Relaxed structures from a DFT study of MoOCl4 adsorbed on Si-terminated Mo3Si(110) precovered with 5.9 CH3 per nm²

They can include metastable forms and reference structures, such as a clean host or a free molecule. Learned potentials proposed many of the starting structures, and made any amorphous part.

A slab (C8H24Mo48Si24), relaxed in rev-vdW-DF2 with the first 32 atoms held:
104
Lattice="11.9807 0 0 -3.9936 11.2955 0 0 0 22.5" pbc="T T F"
Si 5.99 0 6
Si 9.984 1.412 6
Si 1.997 2.824 6
Si 5.99 4.236 6
Si -1.997 5.648 6
Si 1.997 7.06 6
Si 5.99 8.472 6
Si -1.997 9.884 6
Mo 0.499 0.706 6.865
Mo 3.494 0.706 6.865
Mo -0.499 3.53 6.865
Mo 8.486 3.53 6.865
Mo 4.493 6.354 6.865
Mo 7.488 6.354 6.865
Mo 0.499 9.178 6.865
Mo 3.494 9.178 6.865
Mo 7.987 0.706 7.729
Mo 5.99 2.118 7.729
Mo 3.994 3.53 7.729
Mo 1.997 4.942 7.729
Mo 0 6.354 7.729
Mo -1.997 7.766 7.729
Mo 7.987 9.178 7.729
Mo 5.99 10.589 7.729
Mo 1.498 2.118 8.594
Mo 10.483 2.118 8.594
Mo 6.489 4.942 8.594
Mo 9.485 4.942 8.594
Mo 2.496 7.766 8.594
Mo 5.491 7.766 8.594
Mo -1.498 10.589 8.594
Mo 1.498 10.589 8.594
Si -0.001 -0.001 9.441
Si 3.994 1.413 9.441
Si 7.986 2.823 9.441
Si 0.001 4.237 9.441
Si 3.993 5.647 9.441
Si 7.988 7.061 9.441
Si -0.001 8.471 9.441
Si 3.994 9.885 9.441
Mo 9.449 0.655 10.331
Mo 6.525 0.757 10.331
Mo 5.455 3.479 10.332
Mo 2.532 3.581 10.331
Mo 1.462 6.303 10.331
Mo -1.462 6.404 10.331
Mo -2.532 9.127 10.331
Mo 6.525 9.228 10.331
Mo 1.997 0.706 11.125
Mo 0 2.118 11.125
Mo 9.984 3.53 11.126
Mo 7.987 4.942 11.125
Mo 5.99 6.354 11.126
Mo 3.994 7.766 11.126
Mo 1.997 9.178 11.125
Mo 0 10.589 11.126
Mo 4.458 2.068 11.996
Mo 7.524 2.168 11.995
Mo 0.464 4.892 11.995
Mo 3.53 4.992 11.995
Mo 8.451 7.716 11.995
Mo -0.464 7.816 11.995
Mo 4.457 10.539 11.995
Mo 7.523 10.639 11.995
Si 6.002 0.016 12.843
Si 9.973 1.395 12.843
Si 2.009 2.84 12.843
Si 5.979 4.219 12.843
Si -1.985 5.664 12.843
Si 1.986 7.043 12.843
Si 6.003 8.488 12.843
Si -2.008 9.867 12.843
C 10.167 1.666 14.729
C 1.811 2.57 14.729
C 6.172 4.491 14.729
C 9.797 5.394 14.729
C 2.176 7.317 14.729
C 5.806 8.217 14.729
C -1.818 10.142 14.729
C 1.815 11.039 14.729
H 1.195 1.684 14.935
H 10.786 2.551 14.936
H 9.185 4.506 14.935
H 6.79 5.376 14.937
H 5.187 7.333 14.935
H 2.802 8.195 14.937
H 1.192 10.158 14.935
H -1.192 11.021 14.935
H 5.342 0.628 15.192
H 10.638 0.784 15.192
H 9.178 1.805 15.195
H 2.8 2.437 15.197
H 1.336 3.452 15.188
H 6.643 3.609 15.192
H 5.182 4.628 15.194
H -1.195 5.266 15.199
H 9.316 6.274 15.187
H 2.637 6.43 15.195
H 1.186 7.465 15.191
H 6.794 8.08 15.197
H 5.333 9.1 15.191
H -1.357 9.257 15.195
H -2.807 10.29 15.191
H 2.803 10.896 15.194

A slab (C8H24Mo48Si24), relaxed in rev-vdW-DF2 with the first 32 atoms held:
104
Lattice="11.9807 0 0 -3.9936 11.2955 0 0 0 22.5" pbc="T T F"
Si 5.99 0 6
Si 9.984 1.412 6
Si 1.997 2.824 6
Si 5.99 4.236 6
Si -1.997 5.648 6
Si 1.997 7.06 6
Si 5.99 8.472 6
Si -1.997 9.884 6
Mo 0.499 0.706 6.865
Mo 3.494 0.706 6.865
Mo -0.499 3.53 6.865
Mo 8.486 3.53 6.865
Mo 4.493 6.354 6.865
Mo 7.488 6.354 6.865
Mo 0.499 9.178 6.865
Mo 3.494 9.178 6.865
Mo 7.987 0.706 7.729
Mo 5.99 2.118 7.729
Mo 3.994 3.53 7.729
Mo 1.997 4.942 7.729
Mo 0 6.354 7.729
Mo -1.997 7.766 7.729
Mo 7.987 9.178 7.729
Mo 5.99 10.589 7.729
Mo 1.498 2.118 8.594
Mo 10.483 2.118 8.594
Mo 6.489 4.942 8.594
Mo 9.485 4.942 8.594
Mo 2.496 7.766 8.594
Mo 5.491 7.766 8.594
Mo -1.498 10.589 8.594
Mo 1.498 10.589 8.594
Si -0.001 -0.001 9.441
Si 3.994 1.413 9.441
Si 7.987 2.823 9.441
Si 0.001 4.237 9.441
Si 3.993 5.647 9.441
Si 7.988 7.061 9.441
Si -0.001 8.471 9.441
Si 3.994 9.885 9.441
Mo 9.449 0.655 10.331
Mo 6.525 0.757 10.331
Mo 5.455 3.479 10.331
Mo 2.532 3.581 10.331
Mo 1.462 6.303 10.332
Mo -1.462 6.404 10.332
Mo -2.532 9.127 10.331
Mo 6.526 9.228 10.331
Mo 1.997 0.706 11.125
Mo 0 2.118 11.125
Mo 9.984 3.53 11.126
Mo 7.987 4.942 11.125
Mo 5.991 6.354 11.126
Mo 3.994 7.766 11.125
Mo 1.997 9.178 11.126
Mo 0 10.59 11.125
Mo 4.457 2.068 11.995
Mo 7.524 2.168 11.995
Mo 0.464 4.892 11.995
Mo 3.53 4.991 11.996
Mo 8.451 7.716 11.996
Mo -0.464 7.815 11.995
Mo 4.457 10.54 11.995
Mo 7.524 10.639 11.995
Si 6.002 0.017 12.843
Si 9.972 1.395 12.842
Si 2.008 2.84 12.843
Si 5.979 4.219 12.843
Si -1.985 5.665 12.844
Si 1.985 7.043 12.844
Si 6.002 8.489 12.843
Si -2.008 9.868 12.843
C 10.171 1.664 14.729
C 1.812 2.567 14.728
C 6.173 4.494 14.728
C 9.804 5.389 14.729
C 2.176 7.319 14.729
C 5.809 8.213 14.729
C -1.81 10.14 14.728
C 1.812 11.042 14.729
H 1.191 1.683 14.933
H 10.79 2.548 14.935
H 9.182 4.508 14.936
H 6.795 5.376 14.933
H 5.186 7.332 14.934
H 2.798 8.201 14.936
H 1.189 10.16 14.934
H -1.193 11.026 14.933
H 5.337 0.631 15.19
H 10.644 0.781 15.188
H 9.183 1.801 15.197
H 2.8 2.427 15.195
H 1.341 3.449 15.191
H 6.64 3.61 15.193
H 5.185 4.638 15.193
H -1.187 5.246 15.192
H 9.339 6.273 15.195
H 2.642 6.435 15.195
H 1.186 7.461 15.192
H 6.799 8.066 15.192
H 5.346 9.098 15.195
H -1.336 9.259 15.19
H -2.798 10.276 15.197
H 2.8 10.9 15.195

A slab (C8H24Mo48Si24), relaxed in rev-vdW-DF2 with the first 32 atoms held:
104
Lattice="11.9807 0 0 -3.9936 11.2955 0 0 0 22.5" pbc="T T F"
Si 5.99 0 6
Si 9.984 1.412 6
Si 1.997 2.824 6
Si 5.99 4.236 6
Si -1.997 5.648 6
Si 1.997 7.06 6
Si 5.99 8.472 6
Si -1.997 9.884 6
Mo 0.499 0.706 6.865
Mo 3.494 0.706 6.865
Mo -0.499 3.53 6.865
Mo 8.486 3.53 6.865
Mo 4.493 6.354 6.865
Mo 7.488 6.354 6.865
Mo 0.499 9.178 6.865
Mo 3.494 9.178 6.865
Mo 7.987 0.706 7.729
Mo 5.99 2.118 7.729
Mo 3.994 3.53 7.729
Mo 1.997 4.942 7.729
Mo 0 6.354 7.729
Mo -1.997 7.766 7.729
Mo 7.987 9.178 7.729
Mo 5.99 10.589 7.729
Mo 1.498 2.118 8.594
Mo 10.483 2.118 8.594
Mo 6.489 4.942 8.594
Mo 9.485 4.942 8.594
Mo 2.496 7.766 8.594
Mo 5.491 7.766 8.594
Mo -1.498 10.589 8.594
Mo 1.498 10.589 8.594
Si -0.001 -0.001 9.441
Si 3.994 1.413 9.441
Si 7.986 2.823 9.441
Si 0.001 4.237 9.441
Si 3.993 5.647 9.441
Si 7.988 7.061 9.441
Si -0.001 8.471 9.441
Si 3.994 9.885 9.441
Mo 9.449 0.655 10.331
Mo 6.526 0.756 10.331
Mo 5.456 3.479 10.331
Mo 2.532 3.58 10.331
Mo 1.462 6.303 10.331
Mo -1.461 6.404 10.331
Mo -2.531 9.127 10.331
Mo 6.526 9.228 10.331
Mo 1.997 0.706 11.125
Mo 0 2.118 11.126
Mo 9.984 3.53 11.125
Mo 7.987 4.942 11.126
Mo 5.99 6.354 11.126
Mo 3.994 7.766 11.125
Mo 1.997 9.177 11.126
Mo 0 10.59 11.126
Mo 4.458 2.068 11.995
Mo 7.524 2.168 11.995
Mo 0.464 4.891 11.995
Mo 3.53 4.991 11.995
Mo 8.451 7.716 11.995
Mo -0.463 7.815 11.995
Mo 4.458 10.539 11.995
Mo 7.524 10.639 11.995
Si 6.002 0.017 12.843
Si 9.972 1.396 12.843
Si 2.008 2.841 12.843
Si 5.978 4.22 12.843
Si -1.986 5.664 12.843
Si 1.985 7.043 12.843
Si 6.002 8.488 12.843
Si -2.009 9.867 12.843
C 10.171 1.664 14.729
C 1.825 2.561 14.729
C 6.179 4.487 14.729
C 9.81 5.386 14.729
C 2.188 7.308 14.729
C 5.815 8.212 14.729
C -1.81 10.135 14.729
C 1.822 11.034 14.729
H 1.18 1.696 14.936
H 10.776 2.557 14.936
H 9.166 4.521 14.936
H 6.781 5.383 14.936
H 5.176 7.343 14.937
H 2.787 8.206 14.937
H 1.181 10.166 14.935
H -1.204 11.028 14.936
H 5.375 0.631 15.201
H 10.658 0.788 15.186
H 9.182 1.785 15.2
H 2.814 2.387 15.183
H 1.389 3.456 15.203
H 6.671 3.613 15.185
H 5.19 4.603 15.202
H -1.182 5.213 15.184
H 9.373 6.281 15.202
H 2.685 6.434 15.181
H 1.2 7.418 15.204
H 6.804 8.047 15.187
H 5.37 9.104 15.199
H -1.323 9.259 15.186
H -2.799 10.256 15.2
H 2.811 10.864 15.185

A slab (C8H24Mo48Si24), relaxed in rev-vdW-DF2 with the first 32 atoms held:
104
Lattice="11.9807 0 0 -3.9936 11.2955 0 0 0 22.5" pbc="T T F"
Si 5.99 0 6
Si 9.984 1.412 6
Si 1.997 2.824 6
Si 5.99 4.236 6
Si -1.997 5.648 6
Si 1.997 7.06 6
Si 5.99 8.472 6
Si -1.997 9.884 6
Mo 0.499 0.706 6.865
Mo 3.494 0.706 6.865
Mo -0.499 3.53 6.865
Mo 8.486 3.53 6.865
Mo 4.493 6.354 6.865
Mo 7.488 6.354 6.865
Mo 0.499 9.178 6.865
Mo 3.494 9.178 6.865
Mo 7.987 0.706 7.729
Mo 5.99 2.118 7.729
Mo 3.994 3.53 7.729
Mo 1.997 4.942 7.729
Mo 0 6.354 7.729
Mo -1.997 7.766 7.729
Mo 7.987 9.178 7.729
Mo 5.99 10.589 7.729
Mo 1.498 2.118 8.594
Mo 10.483 2.118 8.594
Mo 6.489 4.942 8.594
Mo 9.485 4.942 8.594
Mo 2.496 7.766 8.594
Mo 5.491 7.766 8.594
Mo -1.498 10.589 8.594
Mo 1.498 10.589 8.594
Si -0.001 -0.001 9.441
Si 3.994 1.413 9.441
Si 7.986 2.823 9.441
Si 0.001 4.237 9.441
Si 3.993 5.647 9.441
Si 7.988 7.061 9.441
Si -0.001 8.471 9.441
Si 3.994 9.885 9.441
Mo 9.449 0.655 10.331
Mo 6.526 0.756 10.331
Mo 5.455 3.479 10.331
Mo 2.532 3.58 10.331
Mo 1.462 6.303 10.331
Mo -1.462 6.404 10.331
Mo -2.532 9.127 10.331
Mo 6.526 9.228 10.331
Mo 1.997 0.706 11.126
Mo 0 2.118 11.125
Mo 9.984 3.53 11.125
Mo 7.987 4.942 11.126
Mo 5.99 6.354 11.126
Mo 3.994 7.766 11.125
Mo 1.997 9.177 11.126
Mo 0 10.59 11.125
Mo 4.458 2.068 11.995
Mo 7.523 2.168 11.995
Mo 0.464 4.892 11.995
Mo 3.53 4.992 11.995
Mo 8.451 7.716 11.995
Mo -0.464 7.816 11.995
Mo 4.458 10.54 11.995
Mo 7.523 10.639 11.995
Si 6.002 0.017 12.843
Si 9.972 1.396 12.843
Si 2.008 2.841 12.843
Si 5.979 4.22 12.843
Si -1.985 5.664 12.843
Si 1.985 7.043 12.843
Si 6.002 8.488 12.843
Si -2.009 9.867 12.843
C 10.169 1.666 14.729
C 1.819 2.565 14.729
C 6.177 4.49 14.729
C 9.806 5.389 14.729
C 2.182 7.313 14.729
C 5.81 8.214 14.729
C -1.811 10.138 14.729
C 1.818 11.037 14.729
H 1.191 1.687 14.935
H 10.787 2.55 14.935
H 9.181 4.509 14.936
H 6.793 5.376 14.935
H 5.188 7.332 14.935
H 2.8 8.197 14.936
H 1.194 10.156 14.936
H -1.191 11.021 14.935
H 5.349 0.626 15.195
H 10.64 0.783 15.19
H 9.18 1.803 15.196
H 2.809 2.413 15.19
H 1.361 3.451 15.197
H 6.652 3.608 15.189
H 5.188 4.624 15.198
H -1.185 5.241 15.19
H 9.345 6.274 15.196
H 2.655 6.43 15.189
H 1.193 7.449 15.197
H 6.8 8.069 15.192
H 5.345 9.098 15.194
H -1.34 9.255 15.19
H -2.799 10.276 15.197
H 2.808 10.89 15.191

A slab (C8Cl4H24Mo49OSi24), relaxed in rev-vdW-DF2 with the first 32 atoms held:
110
Lattice="11.9807 0 0 -3.9936 11.2955 0 0 0 27.5" pbc="T T F"
Si 5.99 0 6
Si 9.984 1.412 6
Si 1.997 2.824 6
Si 5.99 4.236 6
Si -1.997 5.648 6
Si 1.997 7.06 6
Si 5.99 8.472 6
Si -1.997 9.884 6
Mo 0.499 0.706 6.865
Mo 3.494 0.706 6.865
Mo -0.499 3.53 6.865
Mo 8.486 3.53 6.865
Mo 4.493 6.354 6.865
Mo 7.488 6.354 6.865
Mo 0.499 9.178 6.865
Mo 3.494 9.178 6.865
Mo 7.987 0.706 7.729
Mo 5.99 2.118 7.729
Mo 3.994 3.53 7.729
Mo 1.997 4.942 7.729
Mo 0 6.354 7.729
Mo -1.997 7.766 7.729
Mo 7.987 9.178 7.729
Mo 5.99 10.589 7.729
Mo 1.498 2.118 8.594
Mo 10.483 2.118 8.594
Mo 6.489 4.942 8.594
Mo 9.485 4.942 8.594
Mo 2.496 7.766 8.594
Mo 5.491 7.766 8.594
Mo -1.498 10.589 8.594
Mo 1.498 10.589 8.594
Si 11.948 0.002 9.44
Si 4.005 1.4 9.425
Si 0.011 4.248 9.417
Si 3.986 5.641 9.43
Si 7.985 7.067 9.426
Si 0.006 8.456 9.421
Si 3.986 9.89 9.411
Si 7.985 2.806 9.456
Mo 9.401 0.643 10.344
Mo 5.461 3.445 10.313
Mo 2.515 3.59 10.331
Mo -1.45 6.387 10.331
Mo -2.558 9.134 10.312
Mo 6.581 0.783 10.419
Mo 1.471 6.28 10.388
Mo 6.509 9.276 10.37
Mo 1.987 0.68 11.118
Mo 0.033 2.146 11.112
Mo 9.989 3.564 11.143
Mo 7.975 4.918 11.135
Mo 5.993 6.351 11.059
Mo 4.009 7.784 11.12
Mo 2.003 9.191 11.101
Mo -0.025 10.571 11.076
Mo 4.411 2.017 11.951
Mo 3.548 5.056 11.995
Mo 8.447 7.689 11.952
Mo -0.444 7.84 11.954
Mo 4.348 10.402 12.136
Mo 7.659 10.731 12.123
Mo 0.377 4.805 12.172
Mo 7.607 2.299 12.335
Si 10.053 1.405 12.602
Si 5.93 4.261 12.713
Si 2.015 2.803 12.805
Si 9.956 5.69 12.833
Si 2.039 7.112 12.795
Si 6.01 8.389 12.768
Si -1.989 9.808 12.832
Si 1.891 11.239 12.769
H 4.06 5.191 14.227
C 5.057 4.687 14.373
C 0.529 4.978 14.371
Cl 4.335 10.402 14.55
H -0.092 4.111 14.648
C 9.336 5.715 14.648
C 6.225 7.969 14.619
Cl 7.49 11.199 14.629
C 1.294 11.266 14.579
H 4.509 0.736 14.726
H 2.479 1.277 14.725
C 2.096 2.303 14.652
H 8.402 5.139 14.72
H 6.936 7.137 14.724
C 2.138 7.539 14.651
H 2.759 8.44 14.747
C -1.669 9.601 14.713
Cl 7.293 2.402 14.817
H 1.522 4.837 14.812
H 0.078 5.866 14.828
H 0.843 10.284 14.77
H -0.838 8.899 14.892
Mo 9.456 1.486 14.986
H 4.858 3.786 14.969
H 5.647 5.402 14.961
H 9.143 6.75 14.971
H 5.253 7.659 15.032
H 1.09 2.32 15.094
H 1.147 7.751 15.08
H 2.746 2.97 15.237
H 2.588 6.728 15.241
H 6.588 8.832 15.19
H -2.577 9.172 15.165
H -1.444 10.544 15.229
H 6.089 0.144 15.304
O 10.342 2.873 15.295
H 10.068 5.273 15.335
Cl 9.386 0.52 17.136

A slab (C8Cl4H24Mo49OSi24), relaxed in rev-vdW-DF2 with the first 32 atoms held:
110
Lattice="11.9807 0 0 -3.9936 11.2955 0 0 0 27.5" pbc="T T F"
Si 5.99 0 6
Si 9.984 1.412 6
Si 1.997 2.824 6
Si 5.99 4.236 6
Si -1.997 5.648 6
Si 1.997 7.06 6
Si 5.99 8.472 6
Si -1.997 9.884 6
Mo 0.499 0.706 6.865
Mo 3.494 0.706 6.865
Mo -0.499 3.53 6.865
Mo 8.486 3.53 6.865
Mo 4.493 6.354 6.865
Mo 7.488 6.354 6.865
Mo 0.499 9.178 6.865
Mo 3.494 9.178 6.865
Mo 7.987 0.706 7.729
Mo 5.99 2.118 7.729
Mo 3.994 3.53 7.729
Mo 1.997 4.942 7.729
Mo 0 6.354 7.729
Mo -1.997 7.766 7.729
Mo 7.987 9.178 7.729
Mo 5.99 10.589 7.729
Mo 1.498 2.118 8.594
Mo 10.483 2.118 8.594
Mo 6.489 4.942 8.594
Mo 9.485 4.942 8.594
Mo 2.496 7.766 8.594
Mo 5.491 7.766 8.594
Mo -1.498 10.589 8.594
Mo 1.498 10.589 8.594
Si 3.997 1.433 9.412
Si 7.983 2.796 9.422
Si -0.007 4.27 9.442
Si 3.973 5.668 9.43
Si -0.019 8.451 9.411
Si 4.019 9.896 9.406
Si -3.974 11.287 9.44
Si 8.02 7.071 9.456
Mo 6.532 0.758 10.31
Mo 5.472 3.481 10.317
Mo 2.514 3.631 10.32
Mo 6.589 9.214 10.327
Mo 9.469 0.66 10.367
Mo 1.384 6.305 10.428
Mo -1.476 6.394 10.42
Mo -2.51 9.08 10.451
Mo 2.023 0.768 11.084
Mo 0.04 2.172 11.114
Mo 9.979 3.462 11.093
Mo 7.929 4.905 11.095
Mo 6.013 6.375 11.138
Mo 4.037 7.796 11.071
Mo 2 9.186 11.075
Mo 0.008 10.612 11.079
Mo 4.398 10.471 11.939
Mo 4.479 2.052 11.968
Mo 7.483 2.201 12.046
Mo 3.587 5.034 11.951
Mo 7.584 10.717 11.977
Mo -0.314 8.01 12.134
Mo 0.316 4.827 12.258
Mo 8.471 7.539 12.275
Si 2.062 2.864 12.79
Si 9.679 5.208 12.806
Si 2.193 7.168 12.764
Si 6.028 8.514 12.786
Si -1.94 10.125 12.809
Si 1.946 11.271 12.774
Si 9.85 1.338 12.87
Si 5.952 4.206 12.851
H 0.138 0.48 13.936
O -0.216 8.06 14.078
C 11.175 0.988 14.235
H 7.428 2.046 14.197
C 8.458 1.609 14.285
Mo -1.287 6.609 14.462
H -0.474 1.98 14.588
C 2.509 2.608 14.644
C 2.557 7.269 14.629
C 5.642 8.778 14.649
C 1.777 10.911 14.649
H 8.313 0.624 14.746
H 3.443 2.024 14.716
C 5.893 4.701 14.698
Cl 0.447 4.959 14.674
Cl 8.601 7.766 14.685
C -1.785 10.434 14.687
H 2.773 0.072 14.801
H 3.091 8.214 14.787
H 4.74 9.4 14.767
H 1.031 10.113 14.776
H 6.548 5.561 14.897
H 3.216 6.446 14.947
H 8.979 2.276 14.983
H 4.86 4.967 14.973
H 10.728 0.43 15.072
H 2.704 3.582 15.116
Cl 9.219 4.612 15.064
H 6.473 9.3 15.146
H 2.718 10.563 15.1
H 5.442 0.51 15.201
H 1.731 2.084 15.219
H 5.464 7.822 15.164
H -1.242 9.633 15.201
H -2.763 10.552 15.173
H 6.209 3.867 15.344
H 1.657 7.269 15.253
Cl -1.028 6.952 16.808

A slab (C8Cl4H24Mo49OSi24), relaxed in rev-vdW-DF2 with the first 32 atoms held:
110
Lattice="11.9807 0 0 -3.9936 11.2955 0 0 0 27.5" pbc="T T F"
Si 5.99 0 6
Si 9.984 1.412 6
Si 1.997 2.824 6
Si 5.99 4.236 6
Si -1.997 5.648 6
Si 1.997 7.06 6
Si 5.99 8.472 6
Si -1.997 9.884 6
Mo 0.499 0.706 6.865
Mo 3.494 0.706 6.865
Mo -0.499 3.53 6.865
Mo 8.486 3.53 6.865
Mo 4.493 6.354 6.865
Mo 7.488 6.354 6.865
Mo 0.499 9.178 6.865
Mo 3.494 9.178 6.865
Mo 7.987 0.706 7.729
Mo 5.99 2.118 7.729
Mo 3.994 3.53 7.729
Mo 1.997 4.942 7.729
Mo 0 6.354 7.729
Mo -1.997 7.766 7.729
Mo 7.987 9.178 7.729
Mo 5.99 10.589 7.729
Mo 1.498 2.118 8.594
Mo 10.483 2.118 8.594
Mo 6.489 4.942 8.594
Mo 9.485 4.942 8.594
Mo 2.496 7.766 8.594
Mo 5.491 7.766 8.594
Mo -1.498 10.589 8.594
Mo 1.498 10.589 8.594
Si 3.996 1.398 9.424
Si 0.017 4.237 9.44
Si 3.997 5.629 9.419
Si 7.982 7.069 9.423
Si -0.003 8.463 9.424
Si 3.984 9.891 9.42
Si 7.956 11.293 9.428
Si 7.973 2.794 9.463
Mo 9.388 0.64 10.341
Mo 5.461 3.442 10.316
Mo 1.492 6.297 10.327
Mo -1.456 6.382 10.322
Mo -2.556 9.131 10.316
Mo 2.524 3.57 10.372
Mo 6.513 9.279 10.367
Mo 6.537 0.785 10.451
Mo 1.976 0.671 11.122
Mo 0.006 2.107 11.086
Mo 9.972 3.542 11.139
Mo 7.979 4.916 11.146
Mo 5.997 6.36 11.053
Mo 3.999 7.783 11.134
Mo 1.999 9.177 11.111
Mo -0.029 10.558 11.097
Mo 8.467 7.668 11.95
Mo 4.397 1.965 11.973
Mo 0.391 4.888 12.028
Mo 3.57 5.119 11.985
Mo -0.426 7.807 11.965
Mo 4.352 10.398 12.137
Mo 7.667 10.744 12.126
Mo 7.588 2.284 12.367
Si 10.032 1.399 12.607
Si 5.939 4.26 12.686
Si 6.02 8.404 12.748
Si 1.998 2.896 12.828
Si -1.989 5.696 12.85
Si 1.967 7.044 12.843
Si -1.985 9.781 12.842
Si 1.866 11.197 12.836
H 4.131 1.627 14.051
H 0.028 4.433 14.092
H 3.967 5.197 14.132
C 3.104 2.052 14.206
C 0.908 3.753 14.229
C 5.009 4.776 14.283
Cl 11.536 0.007 14.643
H 2.504 1.202 14.559
C 6.355 8.001 14.587
Cl 4.388 10.381 14.554
H 0.449 2.883 14.72
C 9.538 5.712 14.712
H 7.062 7.161 14.666
C 2.101 7.31 14.738
C -1.71 9.594 14.734
C 1.438 10.894 14.671
Cl 7.232 2.384 14.839
H 5.556 5.59 14.772
H 0.357 11.003 14.796
H 1.586 4.262 14.927
H 8.738 4.993 14.935
H -0.816 8.984 14.937
H 1.714 9.865 14.926
Mo 9.414 1.502 14.982
H 3.231 2.772 15.026
H 4.884 3.94 14.983
H 9.2 6.723 14.986
H 2.933 7.991 14.974
H 1.171 7.73 15.15
H 5.409 7.713 15.074
H 6.76 8.871 15.119
H -2.587 9.069 15.142
H 2.282 6.351 15.249
O 10.243 2.928 15.274
H -1.572 5.47 15.339
H -1.616 10.544 15.279
H 5.943 0.274 15.365
Cl 9.359 0.555 17.144

A slab (C8Cl4H24Mo49OSi24, net moment 0.6 μB), relaxed in rev-vdW-DF2 with the first 32 atoms held:
110
Lattice="11.9807 0 0 -3.9936 11.2955 0 0 0 27.5" pbc="T T F"
Si 5.99 0 6
Si 9.984 1.412 6
Si 1.997 2.824 6
Si 5.99 4.236 6
Si -1.997 5.648 6
Si 1.997 7.06 6
Si 5.99 8.472 6
Si -1.997 9.884 6
Mo 0.499 0.706 6.865
Mo 3.494 0.706 6.865
Mo -0.499 3.53 6.865
Mo 8.486 3.53 6.865
Mo 4.493 6.354 6.865
Mo 7.488 6.354 6.865
Mo 0.499 9.178 6.865
Mo 3.494 9.178 6.865
Mo 7.987 0.706 7.729
Mo 5.99 2.118 7.729
Mo 3.994 3.53 7.729
Mo 1.997 4.942 7.729
Mo 0 6.354 7.729
Mo -1.997 7.766 7.729
Mo 7.987 9.178 7.729
Mo 5.99 10.589 7.729
Mo 1.498 2.118 8.594
Mo 10.483 2.118 8.594
Mo 6.489 4.942 8.594
Mo 9.485 4.942 8.594
Mo 2.496 7.766 8.594
Mo 5.491 7.766 8.594
Mo -1.498 10.589 8.594
Mo 1.498 10.589 8.594
Si 3.997 1.417 9.438
Si 7.984 2.822 9.441
Si 0.002 4.238 9.441
Si 3.992 5.644 9.441
Si 7.988 7.062 9.442
Si -0.002 8.468 9.44
Si 3.995 9.887 9.441
Si 7.984 11.292 9.44
Mo 9.448 0.657 10.335
Mo 6.524 0.756 10.336
Mo 5.457 3.481 10.336
Mo 2.532 3.579 10.336
Mo 1.464 6.303 10.335
Mo -1.461 6.402 10.336
Mo -2.533 9.125 10.332
Mo 6.523 9.228 10.335
Mo 1.998 0.71 11.112
Mo -0.001 2.118 11.121
Mo 9.983 3.529 11.118
Mo 7.988 4.942 11.124
Mo 5.99 6.355 11.124
Mo 3.993 7.764 11.118
Mo 1.997 9.176 11.121
Mo 0.003 10.592 11.112
Mo 4.455 2.064 11.995
Mo 7.524 2.173 11.996
Mo 0.465 4.884 11.993
Mo 3.535 4.994 11.996
Mo 8.445 7.708 11.997
Mo -0.458 7.819 11.991
Mo 4.45 10.538 11.993
Mo 7.525 10.646 11.991
Si 9.972 1.396 12.847
Si -1.984 5.665 12.847
Si 1.986 7.044 12.847
Si 6.002 8.489 12.847
Si -2.004 9.873 12.814
Si 5.998 0.011 12.851
Si 2.005 2.835 12.851
Si 5.98 4.222 12.851
C 10.139 1.66 14.728
C 1.821 2.561 14.731
C 6.185 4.506 14.729
C 9.893 5.354 14.723
C 2.186 7.281 14.728
C 5.74 8.291 14.722
C -1.785 10.179 14.669
C 1.813 11.037 14.731
H -1.16 11.063 14.85
H 1.169 1.704 14.95
H 10.783 2.522 14.949
H 9.188 4.541 14.947
H 6.806 5.392 14.926
H 5.221 7.348 14.948
H 1.218 10.138 14.949
H 2.773 8.182 14.951
H -1.095 5.081 15.117
H 5.137 9.128 15.111
H -1.31 9.301 15.136
H -2.77 10.332 15.138
H 5.311 0.607 15.199
H 10.569 0.765 15.207
H 9.147 1.835 15.176
H 2.804 2.375 15.194
H 1.395 3.46 15.205
H 6.657 3.628 15.198
H 5.201 4.647 15.203
H 2.695 6.408 15.168
H 1.2 7.372 15.212
H 2.804 10.928 15.201
H 9.571 6.267 15.251
H 6.706 8.308 15.253
Cl 8.594 7.936 17.214
Cl -0.25 8.415 17.528
Cl 8.057 11.063 17.542
Cl 3.221 0.266 17.827
Mo -2.12 9.689 18.123
O -2.248 9.503 19.768
